Calculated properties

At the LDA+U level, AuNbO7Se2 in Cmcm, #63 shows a mh* (harmonic average over directions) of 1.181 m_0. According to PBE+D3(BJ), W4Se5Te3 in P3m1 has a mh* (harmonic average over directions) of 1.104 m_0. According to BLYP, ordered MgS0.25Se0.5Te0.25 in Cm, #8 (remark: doubtful) has a mh* (harmonic average over directions) of 0.728 m_0. According to DFT (PBE), Al2As3Ga in I-4m2, #119 has a mh* (harmonic average over directions) of 0.167 m_0. According to r2SCAN meta-GGA, ordered Ge0.3Si0.7 in Cm, #8 (ε_[010] = -1.6%, uniaxial) has a mh* (harmonic average over directions) of 0.183 m_0. At the LDA (VWN) level, Al2As2InP in I-4m2, #119 shows a mh* (harmonic average over directions) of 0.185 m_0. At the vdW-DF-cx level, AlGa2N3 in Cc, #9 ((001)-plane biaxial strain: -2%) shows a mh* (harmonic average over directions) of 0.494 m_0. According to rVV10, ordered W0.5Mo0.5Te1.25S0.25Se0.5 in Cm, #8 has a mh* (harmonic average over directions) of 1.376 m_0. According to mBJ, ordered NaTa0.5Nb0.5O3 in R-3, #148 (remark: doubtful) has a mh* (harmonic average over directions) of 7.274 m_0. According to DFT-LDA, Al2GaN3 in C222, #21 ((100)-plane biaxial strain: +2%) has a mh* (harmonic average over directions) of 0.581 m_0. According to DFT-LDA, Cd3Mg4S4Se3 in R3m (-2.4% biaxial strain in the (11-20) plane) has a mh* (harmonic average over directions) of 0.442 m_0. At the DFT (PBEsol) level, ordered Ge0.75Si0.25O2 in C2/m, #12 (ε_[100] = +2.25%, uniaxial) shows a mh* (harmonic average over directions) of 1.386 m_0, a total energy per atom referenced to zero strain of 2.874 meV per atom and a uniaxial stress (tension positive) of 4.621 GPa. According to GLLB-SC, MgO in Fm-3m, #225 (ε_[110] = -0.75%, uniaxial) has a mh* (harmonic average over directions) of 0.963 m_0. According to DFT (PBE), Y2HfTiO7 in Cm (-0.5% biaxial strain in the (100) plane) has a mh* (harmonic average over directions) of 1.562 m_0. At the GFN1-xTB (tight binding) level, alpha-N4Si3 in P31c, #159 ((11-20)-plane biaxial strain: -1.5%) (remark: doubtful) shows a mh* (harmonic average over directions) of 2.351 m_0. At the DFT (PBE) level, AgH3Li2 in C2/m, #12 shows a mh* (harmonic average over directions) of 0.146 m_0. According to DFT (PBE), ordered Ba0.5Sr0.5TiO3 in Fm-3m, #225 ((001)-plane biaxial strain: +2.4%) (remark: doubtful) has a mh* (harmonic average over directions) of 1.192 m_0. At the DFT (PBEsol) level, NaNbO3 in Amm2, #38 (ε_[010] = -3%, uniaxial) (remark: doubtful) shows a mh* (harmonic average over directions) of 1.606 m_0. According to r2SCAN meta-GGA, NTa in I4_1md, #109 (+2% biaxial strain parallel to (001), zero out-of-plane strain) has a mh* (harmonic average over directions) of 0.201 m_0, a total energy per atom referenced to zero strain of 24.00 meV per atom and an average in-plane stress (tensile positive) of 17.07 GPa. At the DFT (PBE) level, cubic perovskite CsCdF3 in Pm-3m (-1.6% biaxial strain in the (001) plane) (remark: doubtful) shows a mh* (harmonic average over directions) of 1.028 m_0. At the optB88-vdW level, Rb4Se4Zr in P-43m, #215 (remark: doubtful) shows a mh* (harmonic average over directions) of 4.940 m_0. At the DFT-LDA level, GaB3N2P2 in Pmm2 (at 4 GPa) shows a mh* (harmonic average over directions) of 0.321 m_0. At the DFT (PBEsol) level, perovskite F3MnRb (remark: doubtful) shows a mh* (harmonic average over directions) of 2.915 m_0. According to PBE+D3(BJ), Hf2S8SnTi in Cm, #8 ((100)-plane biaxial strain: -3%) has a mh* (harmonic average over directions) of 0.401 m_0, a total energy per atom referenced to zero strain of 20.94 meV per atom and an average in-plane stress (tensile positive) of -5.432 GPa. According to DFT (PBEsol), a sheet of Ga3H2P3 has a mh* (harmonic average over directions) of 0.221 m_0. At the DFT (PBE) level, NaO in Immm, #71 ((010)-plane biaxial strain: -2.4%) shows a mh* (harmonic average over directions) of 2.790 m_0, a total energy per atom referenced to zero strain of 5.361 meV per atom and an average in-plane stress (tensile positive) of -2.488 GPa. At the DFT (PBE) level, ordered In0.25Ga0.125Al0.625N in P3m1, #156 ((0001)-plane biaxial strain: -1.6%) shows a mh* (harmonic average over directions) of 0.759 m_0, a total energy per atom referenced to zero strain of 7.261 meV per atom and an average in-plane stress (tensile positive) of -6.053 GPa. According to r2SCAN meta-GGA, Al2PAs in Pmn21 has a mh* (harmonic average over directions) of 0.457 m_0, an isotropic shear modulus μ (Hill approximation) of 48.29 GPa, a Hill-averaged Young's modulus of 121.3 GPa, a νH of 0.256 and a theoretical Vickers hardness (Hv, empirical model) of 7.291 GPa. According to DFT (PBE), GeHf2O6 in C222 (+2% biaxial strain in the (100) plane) (remark: doubtful) has a mh* (harmonic average over directions) of 2.779 m_0. According to rev-vdW-DF2, ordered GeS0.25Se0.5Te0.25 in Pm, #6 (ε_[010] = -1%, uniaxial) has a mh* (harmonic average over directions) of 0.639 m_0, a total energy per atom referenced to zero strain of 0.426 meV per atom and a uniaxial stress (tension positive) of -0.513 GPa. At the DFT (PBE) level, ordered Cd0.75Zn0.25Se in P3m1, #156 ((0001)-plane biaxial strain: -0.75%) shows a mh* (harmonic average over directions) of 0.215 m_0, a total energy per atom referenced to zero strain of 0.780 meV per atom and an average in-plane stress (tensile positive) of -0.601 GPa. At the r2SCAN meta-GGA level, ordered In0.125Ga0.25Al0.625N in P-42m, #111 shows a mh* (harmonic average over directions) of 0.595 m_0.